We ran RPBE on diffusion of the interstitial C in bulk NiAl (remark: the same calculation in r2SCAN missed its lab check) and found that its migration activation energy is 0.41 eV. We ran r2SCAN+rVV10 + transition-state theory with a kT/h prefactor on near-interface Si dangling bond (back bonds: 2 Si, 1 O) in SiO2 on Si(001) (1.2 Å into the Si from interface 1, total charge 0, reaction: Si-H + HCl → Si-Cl + H2) (remark: one path at one site in one model; the reactants have a lower arrangement; not checked against measurements) and found that its log10 of the zero-point-energy-corrected forward reaction frequency in Hz (s⁻¹) at 125 °C is 2.7 and its log10 of the zero-point-energy-corrected forward reaction frequency in Hz (s⁻¹) at 400 °C is 7.1. We ran r2SCAN on r2SCAN+rVV10 geometries on a surface Hf atom (bonded to 5 O and F, and to C of the adsorbate; 3.4 Å below the adsorbate-free surface's top heavy atom) beside intact adsorbed Ru(EtCp)2 on amorphous HfO2 with 6.7 F per nm² (coverage 0.84 per nm²) (remark: one small patch, and a learned potential made the glass; the surface is metastable, as it has a lower form) and found that its Bader effective charge of hafnium in the ground state is 2.62 e. We ran GGA-PBEsol on the band of the antisymmetric C-H stretch of CH3 bonded to Si (6 modes per cell) at the reacting site before the step O-SiMe3* + [AlMe2(OiPr)]2 → O-Al2Me3(OiPr)2* + SiMe4 (earlier: SiMe3(NMe2) binds at O-H and loses NMe2 as HNMe2) on α-cristobalite SiO2(101) with 4.9 single silanols per nm² (1.6 nm² cell) and found that its average length of the stretching bonds is 1.104 Å. We ran r2SCAN+rVV10 on a single Au adatom on Ag(100) (remark: this method missed its lab check on barriers) and found that its minimum activation energy for surface diffusion by hopping is 0.656 eV and its surface exchange barrier is 0.596 eV. We ran HSE06 on Cd on Ge's site in α-quartz GeO2 (P3121) (remark: the host's gap may be too narrow) and found that its (+2/+1) thermodynamic transition level above the valence band edge is 1.86 eV, its (+2/+1) thermodynamic transition level below the conduction band edge is 3.72 eV, its (+1/0) thermodynamic transition level above the valence band edge is 2.28 eV, its (+1/0) thermodynamic transition level below the conduction band edge is 3.31 eV, its (0/−1) thermodynamic transition level above the valence band edge is 2.63 eV and its (0/−1) thermodynamic transition level below the conduction band edge is 2.95 eV. When the exchange reaction ZrH2Cl2(g) + SiH4(g) → ZrH3Cl(g) + SiH3Cl(g) is calculated with transition-state theory with Eckart tunneling on CCSD(T)//ωB97X-D3(BJ) (remark: not checked against measurements; its basis overbinds saddles with such heavy atoms, so the barrier is probably too low), the decadic logarithm of the reaction rate constant in cm³ per molecule per second at 100 °C in the high-pressure limit is -28.7, the decadic logarithm of the reaction rate constant in cm³ per molecule per second at 200 °C in the high-pressure limit is -25.3, the decadic logarithm of the reaction rate constant in cm³ per molecule per second at 300 °C in the high-pressure limit is -23.2 and the decadic logarithm of the reaction rate constant in cm³ per molecule per second at 400 °C in the high-pressure limit is -21.8. We ran rev-vdW-DF2 on the reaction AlH2(CH3)* → AlH(CH3)* + H* on Al/Cu-terminated η2-CuAl(001) (axes b < c < a) (remark: this method puts whole depositions too far uphill) and found that its ΔE_r (each adsorbed species calculated separately) is 0.17 eV. We ran r2SCAN+rVV10 on one Ar atom in amorphous silicon nitride with excess silicon and 13 at.% incorporated H (SiN:H, simulated as Si52N56H16) (guest in the most stable position of one cell, its centre 2.47 Å from the nearest atom of the empty glass, nearest guest–host pair Ar–H at 2.62 Å) (remark: not checked against measurements; the glass is a bond-switching model) and found that its dissolution energy (referenced to the free gas, negative if favorable) is -0.03 eV and its E_sol(with ZPE) − E_sol(without ZPE) is 0.02 eV. When Mg substituting for Bi in orthorhombic strontium bismuth tantalate (Cmc21) is calculated with r2SCAN with HSE06 band edges (remark: the host's gap is unsure; the carriers probably lie mostly on the host's atoms; this method missed its lab check), the (+1/−1) thermodynamic transition level above the valence band edge is 1.01 eV and the (+1/−1) thermodynamic transition level below the conduction band edge is 2.76 eV. We ran r2SCAN+rVV10 on polar orthorhombic (Pca21) HfO2 with Al on 12.5% of the cation sites and W on 6.25% of the cation sites (stress-free, one quasi-random Hf26Al4W2O64 cell, single domain, axis 1 the long one and 3 along the polarization as counted from fluorite) (remark: not checked against measurements) and found that its stiffness coefficient C11 is 235 GPa, its stiffness coefficient C22 is 355 GPa, its stiffness coefficient C33 is 374 GPa, its stiffness coefficient C23 is 115 GPa, its stiffness coefficient C13 is 55 GPa and its stiffness coefficient C12 is 86 GPa. When a Ga atom (with a share of the trapped electrons; neighbours O at 1.90, 1.94 and 1.99 Å; nearest metal Zn at 2.68 Å; 1.66 Å from the defect) at an O vacancy holding one H (charge -1; as H on metal; the missing O was bonded to 1 In, 1 Ga and 2 Zn; nearest metals Zn at 1.6 Å, Ga at 1.7 Å, Zn at 2.0 Å, In at 2.6 Å and Zn at 3.2 Å) in amorphous phase of In-Ga-Zn-O with 4:2:3 cation stoichiometry is calculated with r²SCAN (remark: not checked against measurements; a learned potential made the glass; it may ionize in a larger cell; metals trap two of the electrons, and in HSE06 such forms are almost never as stable as charge +1; without the cell's charged background, about 0.2 eV higher per unit of positive charge; with the core hole its sign may differ), the initial-state ΔBE(Ga 1s) vs. the Ga mean in the defect-free film is 0.19 eV and the initial-state chemical shift of the Ga 1s XPS binding energy from the same atom's defect-free value is -0.34 eV. When the etch step *Sn + *OH + HCl(g) + H2O(g) → *Sn-Cl + H2O(g) + H2O(g) (HCl turning OH into H2O, with H2O as the proton's relay) on hydroxylated rutile SnO2(110), with 4.7 terminal OH and 4.7 bridging OH per nm² (cell area 1.29 nm²) is calculated with RPBE//r2SCAN+rVV10 (remark: not checked against measurements; a barrierless path may exist; sensitive to the slab's thickness), the TS energy relative to isolated reactants is 0.54 eV, the reverse barrier from the adsorbed products is 1.05 eV and the overall energy barrier (largest increase from any state to a subsequent one, including desorption) is 0.88 eV. We ran r²SCAN on interstitial Cl in WSi2 (I4/mmm) (under 1 bar each of HCl and H2, if no compound forms) (remark: not checked against measurements) and found that its log10 of the equilibrium concentration of dissolved Cl in atoms per host atom at 100 °C is -138.7, its log10 of the equilibrium concentration of dissolved Cl in atoms per host atom at 400 °C is -79.3 and its log10 of the equilibrium concentration of dissolved Cl in atoms per host atom at 800 °C is -51.6. We ran TASK on a vacancy on the Si site near the interface of the HfO2/SiO2 layers on Si(110) (4.4 Å inside the Si from Si/SiO2 interface 1 (top (110) face of Si), site with 4 bonds to Si) (remark: one site in one model; shallow levels aren't counted; a nearby site is lower; a lower state of another sort isn't counted) and found that its stable charge state at the Si VBM is 0.00 e and its equilibrium charge state at E_F = E_C in Si is -2 e. When an I atom (bonded to Si, and to W of the surface; one of 2 alike) of intact adsorbed SiH2I2 on clean W(110) (adsorption density 0.88 nm⁻²) is calculated with RPBE ΔSCF on r2SCAN+rVV10 geometries (remark: not checked against measurements; at best metastable, as a reacted form is lower), the I 3d5/2 binding energy shift relative to I bonded to Si in gas-phase SiH2I2 (work function of the adsorbate-free surface added) is -2.24 eV. We ran r²SCAN on B segregant at the Ti-terminated Cu(111)/TiN(111) coincidence interface (0.66 nm² of interface per solute atom, surface cell ratio 4:3, relative rotation 30°, residual TiN strain -2.4% / -2.4%) (remark: not checked against measurements; an idealized interface, with no sites tried inside the TiN) and found that its segregation energy at the most stable site, relative to an interstitial site in bulk Cu (negative = favorable segregation) is -1.38 eV. When a Zn atom (bonded to 5 O; to 4 O without the defect; 2.47 Å from the defect) at interstitial H (charge -1; as a hydroxyl; nearest metals Zn at 2.5 Å, Ga at 2.5 Å, Zn at 2.6 Å, Ga at 2.8 Å and Ga at 3.0 Å) in amorphous ternary oxide containing gallium and zinc in a mole ratio of 5 to 1 is calculated with r²SCAN (remark: not checked against measurements; a learned potential made the glass; metals trap two of the electrons; without the cell's charged background, about 0.2 eV higher per unit of positive charge; with the core hole its sign may differ), the initial-state ΔBE(Zn 1s) vs. the Zn mean in the defect-free film is 0.18 eV and the initial-state chemical shift of the Zn 1s XPS binding energy from the same atom's defect-free value is 0.08 eV. We ran r2SCAN+rVV10 on an unsupported (100) nanosheet comprising 6 cationic layers of orthorhombic Pca21-ZrO2 (substitutions of 2 N for 3 O on both sides, 1 per 26 Å² cell on each, polar c-axis) (remark: not checked against measurements) and found that its polar displacement at the film centre normalised to bulk, projected on the bulk polarisation direction is 82 % and its in-plane polar displacement of cations relative to anions at the film centre (magnitude) is 0.239 Å. When Ni substituting for Mo in 2H-molybdenum disulfide is calculated with DD-RSH-CAM (remark: a lower state may be missing; this method missed its lab check on levels), the ZPL energy for electron capture by the 0 charge state is 1.02 eV, the d_FC (electron capture, initial charge state 0) is 0.03 eV, the PL band maximum ħω_max for radiative capture of a CBM electron in charge state 0 is 0.99 eV and the full width at half maximum of the emission band at 300 K for electron capture at charge 0 is 0.09 eV. When the ligand transfer F* + SiCl4 → Cl* + SiFCl3, which hands Cl to the added Zr atom (originally bonded to 6 F; already with 1 Cl in place of as many F) on β-ZrF4(100) with one added ZrF4 unit (1.54 nm² cell) is calculated with transition-state theory on ωB97M-V//r2SCAN+rVV10 (remark: r2SCAN+rVV10 missed its lab check on barriers), the log10 of the reaction rate per free site (s⁻¹) from the gas at 1 Torr and 150 °C is -2.8, the log10 of the reaction rate per free site (s⁻¹) from the gas at 1 Torr and 250 °C is -2.3, the log10 of the reaction rate per free site (s⁻¹) from the gas at 1 Torr and 350 °C is -1.9, the log10 of the unimolecular rate constant in s⁻¹ at 150 °C, adsorbed state to transition state is 1.8, the log10 of the unimolecular rate constant in s⁻¹ at 250 °C, adsorbed state to transition state is 3.6 and the log10 of the unimolecular rate constant in s⁻¹ at 350 °C, adsorbed state to transition state is 4.8. We ran rev-vdW-DF2 on a bilayer of PtSSe (Se-Pt-S from the bottom) on SnS2 in AbC BaC stacking (site order bottom to top, uppercase = anion, coherently strained layers) (remark: not checked against measurements) and found that its Δφ (electrostatic potential in vacuum, above minus below) is -835.4 mV, its interlayer shear frequency ω_S in the rigid-layer model is 15.9 cm⁻¹ and its interlayer breathing frequency ω_LB in the rigid-layer model is 27.3 cm⁻¹. When In substituting for N in divanadium nitride (V2N) (P-31m) (most stable of the symmetry-inequivalent sites) is calculated with PBEsol on r2SCAN geometries (remark: not checked against measurements), the solution energy of In relative to bulk In and N2 is 9.73 eV. When a complex of N substituting for P and antisite P on the In sublattice in zinc-blende indium phosphide (charge 0, C3v symmetry, local vibrational mode: the highest of 7 found about its light atoms, 2-fold degenerate) is calculated with r²SCAN (remark: further local modes may be missing), the harmonic wavenumber is 589 cm⁻¹, the harmonic wavenumber for a supercell of 64 lattice sites with single-k-point sampling is 579 cm⁻¹ and the harmonic LVM frequency (defect nitrogen as ¹⁵N instead of ¹⁴N) is 570 cm⁻¹.